- α-Al2O3, platinum at an interstitial site, net spin 1 μB at charge -1 and 0 μB at charge -2, in a metastable form at charge -2: r²SCAN (remark: one charge is never the lowest (negative U); such energies were too low in their lab check) classical (Franck-Condon) emission energy for radiative electron capture at charge -1 0.46 eV, vertical optical transition energy for electron ionization at q = -2 3.36 eV, E_em for hole capture at q = -2 (vertical, if radiative) 3.79 eV, vertical valence-band-to-defect transition energy, initial charge -1 6.69 eV
- surface reaction PH(ads) → H(ads) + P(ads) on Pt(111): RPBE//rev-vdW-DF2 (remark: the saddle is mainly another motion than the bond's breaking) E_TS − E_IS, with the adsorbed reactant as initial state 0.53 eV
- amorphous SiOC (9 at.% C, no H, modeled as Si42C10O64), reaction Si-C + H2S → Si-SH + H-C of one molecule with one Si-C bond, at one 1.93 Å bond picked as typical, with the attacked Si bonded to 2 O and 2 C, and the leaving C to 4 Si at angles of 108°, 111° and 127° to the bond, at the transition state: r2SCAN+rVV10 (remark: the glass is a bond-switching model) d(Si–C) between the attacked and leaving atoms 2.66 Å, distance between the attacked Si and the S of the molecule 2.31 Å, distance of the transferred hydrogen atom from the molecule's sulfur atom 1.33 Å, C···H distance (leaving atom to transferred atom) 2.29 Å
- Mo(N(CH3)2)4* on Mo(110) with a preadsorbed Al coverage of 14.3 nm⁻², 1.75 nm² cell: RPBE//rev-vdW-DF2 (remark: the same calculation in rev-vdW-DF2 missed its lab check on clean surfaces) adsorbate binding energy (negative = attractive) -0.19 eV